crystal	system	theory	remark	initial-state chemical shift of the Ga 1s binding energy from its mean in the defect-free film [eV]	initial-state ΔBE(Ga 1s) vs. the same atom without the defect [eV]
amorphous Ga-Zn oxide (Ga:Zn = 1:5)	Ga atom (with a share of the trapped electrons; neighbours O at 1.85, 1.89 and 1.92 Å; nearest metal Zn at 2.47 Å; 4.17 Å from the defect) at interstitial H (charge -1; as a hydroxyl; nearest metals Zn at 2.4 Å, Ga at 2.4 Å, Zn at 2.5 Å, Zn at 2.7 Å and Zn at 2.7 Å)	r²SCAN	not checked against measurements; a learned potential made the glass; metals trap two of the electrons, and in HSE06 such forms are almost never as stable as charge +1; includes a lasting rearrangement of the glass; without the cell's charged background, about 0.2 eV higher per unit of positive charge; with the core hole its sign may differ	-0.31	0.19
Ga2O3 in the amorphous state	Ga atom (bonded to 4 O; 3.95 Å from the defect) at interstitial H (charge -1; as a hydroxyl; nearest metals Ga at 2.4 Å, Ga at 2.4 Å, Ga at 2.5 Å, Ga at 3.0 Å and Ga at 3.2 Å)	r²SCAN	not checked against measurements; a learned potential made the glass; metals trap two of the electrons; without the cell's charged background, about 0.2 eV higher per unit of positive charge; with the core hole its sign may differ	0.00	0.06
a-GaZnO (Ga:Zn = 5:1)	Ga atom (bonded to 5 O; 3.25 Å from the defect) at an O vacancy holding two H (charge +2; as one H on metal and a hydroxyl; the missing O was bonded to 3 Ga; nearest metals Ga at 1.8 Å, Ga at 2.0 Å, Ga at 2.2 Å, Ga at 3.1 Å and Zn at 3.6 Å)	r²SCAN	not checked against measurements; a learned potential made the glass; without the cell's charged background, about 0.2 eV higher per unit of positive charge; with the core hole its sign may differ	0.01	0.17
amorphous In-Ga-Zn oxide (In:Ga:Zn = 1:2:1)	Ga atom (bonded to 5 O; to 4 O without the defect; 2.34 Å from the defect) at interstitial H (charge -1; as a hydroxyl; nearest metals Ga at 2.3 Å, Ga at 2.3 Å, Zn at 2.8 Å, Zn at 3.0 Å and In at 3.0 Å)	r²SCAN	not checked against measurements; a learned potential made the glass; metals trap two of the electrons, and in HSE06 such forms are almost never as stable as charge +1; includes a lasting rearrangement of the glass; without the cell's charged background, about 0.2 eV higher per unit of positive charge; with the core hole its sign may differ	-0.40	-0.45
a-InGaO (In:Ga = 1:5)	Ga atom (neighbours O at 1.83, 1.83 and 1.84 Å; H at 1.67 Å; nearest metal Ga at 2.98 Å; 1.67 Å from the defect) at an O vacancy holding one H (charge +1; as H on metal; the missing O was bonded to 3 Ga; nearest metals Ga at 1.9 Å, Ga at 2.2 Å, Ga at 2.5 Å, Ga at 3.4 Å and Ga at 3.4 Å)	r²SCAN	not checked against measurements; a learned potential made the glass; includes a lasting rearrangement of the glass; without the cell's charged background, about 0.2 eV higher per unit of positive charge; with the core hole its sign may differ	0.16	0.53
amorphous In-Ga-Zn oxide (In:Ga:Zn = 2:3:1)	Ga atom (bonded to 4 O; 3.28 Å from the defect) at an O vacancy holding one H (charge +1; as H on metal; the missing O was bonded to 2 Ga and 1 Zn; nearest metals Ga at 1.7 Å, Zn at 2.2 Å, Ga at 2.2 Å, Zn at 2.8 Å and Ga at 3.2 Å)	r²SCAN	not checked against measurements; a learned potential made the glass; includes a lasting rearrangement of the glass; without the cell's charged background, about 0.2 eV higher per unit of positive charge; with the core hole its sign may differ	0.49	-0.04
amorphous Ga-Zn oxide (Ga:Zn = 2:1)	Ga atom (bonded to 4 O; 3.81 Å from the defect) at interstitial H (charge +1; as a hydroxyl; nearest metals Ga at 2.3 Å, Ga at 2.4 Å, Ga at 2.6 Å, Zn at 2.6 Å and Zn at 3.0 Å)	r²SCAN	not checked against measurements; a learned potential made the glass; without the cell's charged background, about 0.2 eV higher per unit of positive charge; with the core hole its sign may differ	0.29	0.15
amorphous 1:1:4 indium-gallium-zinc oxide	Ga atom (bonded to 4 O; 3.65 Å from the defect) at an O vacancy holding one H (charge -1; as H on metal; the missing O was bonded to 1 In and 3 Zn; nearest metals Zn at 1.7 Å, Zn at 1.9 Å, Zn at 2.0 Å, In at 2.4 Å and Zn at 3.6 Å)	r²SCAN	not checked against measurements; a learned potential made the glass; it may ionize in a larger cell; metals trap two of the electrons, and in HSE06 such forms are almost never as stable as charge +1; includes a lasting rearrangement of the glass; without the cell's charged background, about 0.2 eV higher per unit of positive charge; with the core hole its sign may differ	-0.54	-0.41
amorphous 1:4:1 indium-gallium-zinc oxide	Ga atom (bonded to 4 O; 3.65 Å from the defect) at an O vacancy (charge 0; the missing O was bonded to 3 Ga and 1 Zn; nearest metals Ga at 1.4 Å, Ga at 1.8 Å, Ga at 2.4 Å, Zn at 2.5 Å and Ga at 3.7 Å)	r²SCAN	not checked against measurements; a learned potential made the glass; with the core hole its sign may differ	-0.59	-0.08
a-InGaO (In:Ga = 1:2)	Ga atom (bonded to 4 O; 3.53 Å from the defect) at interstitial H (charge +1; as a hydroxyl; nearest metals Ga at 2.3 Å, Ga at 2.4 Å, In at 2.8 Å, Ga at 3.0 Å and Ga at 3.0 Å)	r²SCAN	not checked against measurements; a learned potential made the glass; without the cell's charged background, about 0.2 eV higher per unit of positive charge; with the core hole its sign may differ	-0.18	0.10
amorphous In-Ga oxide (In:Ga = 1:1)	Ga atom (bonded to 5 O; 3.22 Å from the defect) at an O vacancy (charge +2; the missing O was bonded to 2 In and 1 Ga; nearest metals In at 2.1 Å, In at 2.7 Å, Ga at 3.0 Å, Ga at 3.0 Å and Ga at 3.2 Å)	r²SCAN	not checked against measurements; a learned potential made the glass; includes a lasting rearrangement of the glass; without the cell's charged background, about 0.2 eV higher per unit of positive charge; with the core hole its sign may differ	-0.40	0.07
amorphous 1:1:2 indium-gallium-zinc oxide	Ga atom (bonded to 4 O; 2.13 Å from the defect) at an O vacancy (charge 0; the missing O was bonded to 2 Ga and 1 Zn; nearest metals Zn at 1.5 Å, Ga at 1.8 Å, Ga at 2.1 Å, Zn at 3.1 Å and Zn at 3.3 Å)	r²SCAN	not checked against measurements; a learned potential made the glass; includes a lasting rearrangement of the glass; with the core hole its sign may differ	-0.14	-0.16